According to ωB97M-V/SMD//B3LYP-D4, Si–Ge bond cleavage in Si(GeH3)(OH)F-GeH3 (a cluster model of SiGe) by F⁻ in aqueous solution (1 M etchant, 3 more waters treated explicitly, associative channel) (remark: this method missed its lab check) has an E_el(reactant complex) − E_el(separated reactants) of -51.1 kJ/mol, a ΔE‡_el (separated reactants → TS1, Si-F bond formation) of -50.8 kJ/mol, a ΔE_el (separated reactants → INT1 adduct) of -73.3 kJ/mol, an electronic energy change from the isolated reactants to transition state 2 (Si-Ge bond dissociation) of -44.8 kJ/mol, a ΔE_elec of INT2 (bond broken, new group on the center) vs. separated reactants of -54.9 kJ/mol and a relative electronic energy of TS3 (H transfer, separated reactants set to zero) of -34.1 kJ/mol.
At the ωB97M-V/SMD//B3LYP-D4 level, H2O2/F⁻ oxidation of the Si-Si bond in the silicon cluster model SiF3-SiH3, in water (3 extra waters included explicitly, relative to the preassociated etchant at 1 M, multistep oxidation path) (remark: this method missed its lab check) shows an E_el(reactant complex) − E_el(separated reactants) of -27.5 kJ/mol, a ΔE_el (separated reactants → INT1 adduct) of -84.5 kJ/mol, an electronic energy of the second transition state relative to the separated reactants (Si-O forms and 2 H transfers) of -43.2 kJ/mol, an electronic energy of the addition intermediate Int2 relative to the separated-reactant asymptote of -49.3 kJ/mol, an electronic energy of the third transition state relative to the separated reactants (Si-O forms, Si-Si breaks, O-O breaks and H transfer) of -29.1 kJ/mol and an electronic energy of the exit-channel complex relative to the separated-reactant asymptote of -644.2 kJ/mol.
According to ωB97M-V/SMD//B3LYP-D4, NH2O⁻-induced Si–Si bond breaking in SiH(OSiH3)2–SiH3 in water (cluster model for native silicon oxide) (1 M etchant, 3 more waters treated explicitly, associative channel) (remark: this method missed its lab check) has an E_el(reactant complex) − E_el(separated reactants) of -45.7 kJ/mol, an electronic energy change from the isolated reactants to the first TS (silicon–oxygen bond formation and hydrogen transfer) of -35.1 kJ/mol, a ΔE_el (separated reactants → INT1 adduct) of -96.6 kJ/mol, an E_elec of the Si–Si cleavage transition state TS2 relative to the sum of the isolated reactant energies of -70.5 kJ/mol, a ΔE_elec of INT2 (bond broken, new group on the center) vs. separated reactants of -75.6 kJ/mol and a relative electronic energy of TS3 (H transfer, separated reactants set to zero) of -40.2 kJ/mol.
According to ωB97M-V/SMD//B3LYP-D4, the aqueous cleavage of the B-O bond of B(OH)2-OSi(OH)3 (a cluster model of borosilicate glass) by HF (6 further explicit waters, etchant at 1 mol/L, associative path) (remark: this method missed its lab check) has an E_el(reactant complex) − E_el(separated reactants) of -58.7 kJ/mol, an electronic energy change from the isolated reactants to the first TS (boron–fluorine bond formation and hydrogen transfer) of -41.8 kJ/mol, a ΔE_el (separated reactants → INT1 adduct) of -71.1 kJ/mol, a TS2 electronic energy (H transfer, vs. free reactants) of -46.1 kJ/mol, an electronic energy of the addition intermediate Int2 relative to the separated-reactant asymptote of -54.0 kJ/mol and a relative electronic energy of TS3 (B-O scission, separated reactants set to zero) of -45.2 kJ/mol.
At the ωB97M-V/SMD//B3LYP-D4 level, the aqueous-phase Si–O bond cleavage of Si(NH2)3–OSiH3 (silicon oxynitride cluster) by HF2⁻ in the presence of NH4⁺ (microsolvated by 3 additional H2O, c(preassociated etchant) = 1 mol/L, associative path) (remark: this method missed its lab check) shows an E_el(reactant complex) − E_el(separated reactants) of -52.7 kJ/mol, a ΔE‡_el (separated reactants → TS1, Si-F bond formation) of -46.1 kJ/mol, a ΔE_el (separated reactants → INT1 adduct) of -107.1 kJ/mol, a TS2 electronic energy (H transfer, vs. free reactants) of -83.8 kJ/mol, an electronic energy of the addition intermediate Int2 relative to the separated-reactant asymptote of -102.8 kJ/mol and an E_rel(TS3) vs. separated reactants, Si-O forming, one H transferred of -71.8 kJ/mol.
At the ωB97M-V/SMD//B3LYP-D4 level, hydrolytic cleavage of the silicon–oxygen bond of the SiO2 model compound Si(OH)2F-OSi(OH)3 by H2O in an aqueous medium (extra explicit H2O: 2, medium: pure water, mechanism: associative) (remark: this method missed its lab check) shows an E_el(reactant complex) − E_el(separated reactants) of -65.7 kJ/mol, a ΔE‡_el (separated reactants → TS1, Si-O bond formation) of -39.0 kJ/mol, a ΔE_el (separated reactants → INT1 adduct) of -43.4 kJ/mol, a TS2 electronic energy (H transfer, vs. free reactants) of -11.2 kJ/mol, an electronic energy of the addition intermediate Int2 relative to the separated-reactant asymptote of -18.1 kJ/mol and a relative electronic energy of TS3 (H transfer, separated reactants set to zero) of -10.4 kJ/mol.
According to ωB97M-V/SMD//B3LYP-D4, aqueous acid attack by H3O⁺ on cluster-modeled Al2O3 (AlCl2(H2O)-OAl(OH)2(H2O)) with hydrolytic Al-O bond rupture (extra explicit H2O: 3, etchant: 1 mol/L, reaction type: hydrolysis) (remark: this method missed its lab check; includes the metal's uptake of water; the metal may hold too few waters; forms with a further bridge, which can be much lower, were left out) has an E_el(reactant complex) − E_el(separated reactants) of -141.1 kJ/mol, a transition-state electronic energy for Al–O bond cleavage relative to separated reactants of -98.9 kJ/mol and an electronic energy of the exit-channel complex relative to the separated-reactant asymptote of -112.7 kJ/mol.
At the ωB97M-V/SMD//B3LYP-D4 level, the aqueous oxidation of the Si-Si bond of Si(OH)3-SiH2SiH3 (a cluster model of silicon) by peracetic acid (3 further explicit waters, etchant at 1 mol/L, multistep oxidation) (remark: this method missed its lab check) shows an E_el(reactant complex) − E_el(separated reactants) of -50.1 kJ/mol, an electronic energy change from the isolated reactants to the first TS (silicon–oxygen bond formation and hydrogen transfer) of 3.4 kJ/mol, an electronic energy of the intermediate adduct with respect to the isolated reactants of -11.9 kJ/mol, an electronic energy of the second transition state relative to the separated reactants (Si-O forms, Si-Si breaks and O-O breaks) of 4.8 kJ/mol and an electronic energy of the exit-channel complex relative to the separated-reactant asymptote of -599.9 kJ/mol.
At the ωB97M-V/SMD//B3LYP-D4 level, the aqueous cleavage of the B-O bond of B(OH)2-OPO(OH)2 (a cluster model of borophosphosilicate glass) by water (helped by H3PO4) (1 M etchant, 3 more waters treated explicitly, associative channel) (remark: this method missed its lab check) shows an E_el(reactant complex) − E_el(separated reactants) of -68.9 kJ/mol.
According to ωB97M-V/SMD//B3LYP-D4, the reaction in which aqueous acid, as H3O⁺, hydrolyzes the Ti–N bond of a TiF3-NHTi(OH)3 cluster mimicking an oxidized titanium nitride surface (extra explicit H2O: 3, etchant: 1 mol/L, reaction type: hydrolysis) (remark: this method missed its lab check; includes the metal's uptake of water; the metal may hold too few waters; forms with a further bridge, which can be much lower, were left out) has an E_el(reactant complex) − E_el(separated reactants) of -178.9 kJ/mol, an electronic energy of the transition state relative to the separated reactants (Ti-N breaks and H transfer) of -124.8 kJ/mol and an electronic energy of the exit-channel complex relative to the separated-reactant asymptote of -228.1 kJ/mol.
According to ωB97M-V/SMD//B3LYP-D4, aqueous Si–N bond breaking in Si(NHSiH3)(NH2)2–NHSiH3 (model cluster for silicon nitride) by the HO2⁻ ion without breaking its O–O bond (1 M etchant, 3 more waters treated explicitly, associative channel) (remark: this method missed its lab check) has an E_el(reactant complex) − E_el(separated reactants) of -42.1 kJ/mol, a ΔE‡_el (separated reactants → TS1, Si-O bond formation) of -23.5 kJ/mol, an electronic energy of the intermediate adduct with respect to the isolated reactants of -43.7 kJ/mol, an E_elec(TS2, Si–N breaking and H transfer) − E_elec(separated reactants) of -9.3 kJ/mol and an electronic energy of the exit-channel complex relative to the separated-reactant asymptote of -91.8 kJ/mol.